crystal  case  theory  remark  result
amorphous indium gallium zinc oxide with an atomic ratio of In:Ga:Zn = 1:3:2  O atom (neighbours Ga at 1.94 Å (which has 4 O), Ga at 1.94 Å (4 O), Zn at 2.11 Å (4 O), In at 2.24 Å (5 O); 3.72 Å from the defect) at an O vacancy (charge +2; the missing O was bonded to 2 In, 1 Ga and 1 Zn; nearest metals Ga at 2.1 Å, In at 2.3 Å, Zn at 2.5 Å, In at 2.7 Å and Ga at 3.6 Å)  LAK ΔSCF on r2SCAN geometries  not checked against measurements; a learned potential made the glass; includes a lasting rearrangement of the glass; without the cell's charged background, about 0.2 eV higher per unit of positive charge  O 1s core-level binding energy shift relative to the O average in the defect-free film 0.84 eV
amorphous indium gallium zinc oxide with an atomic ratio of In:Ga:Zn = 3:1:2  O atom (bonded to 2 In, 1 Ga and 1 Zn at 1.88 to 2.31 Å), no defects, quench #3  r²SCAN  such values missed their lab check; a learned potential made the glass  ¹⁷O C_Q 3.07 MHz; EFG asymmetry parameter η 0.88
rearranged form of fluorinated rutile TiO2(110), with terminal F and bridging F, after adsorbing 7.0 HF per nm²  removal of one surface atom as TiF4(g), 1.15 nm² cell  HSE06//r2SCAN+rVV10  not checked against measurements; a rebuilt layer, which a real surface needn't reach; an upper bound; sensitive to the slab's thickness  removal energy at the easiest site found, with any ligands taken from the surface 0.84 eV
Ga2O3 (amorphous)  O atom (neighbours Ga at 1.88 Å (which has 5 O), Ga at 1.89 Å (3 O), Ga at 1.95 Å (6 O); 3.36 Å from the defect) at an O vacancy (charge +1; the missing O was bonded to 2 Ga; nearest metals Ga at 1.9 Å, Ga at 2.9 Å, Ga at 3.1 Å, Ga at 3.4 Å and Ga at 3.5 Å)  LAK on r2SCAN geometries  not checked against measurements; a learned potential made the glass; this form is never the stable one in HSE06  ¹⁷O Fermi contact term -49.2 MHz; principal ¹⁷O hyperfine coupling constant of smallest magnitude -35.6 MHz; principal ¹⁷O hyperfine coupling constant of intermediate magnitude -35.8 MHz; ¹⁷O hyperfine coupling Azz (largest-magnitude principal value) -76.2 MHz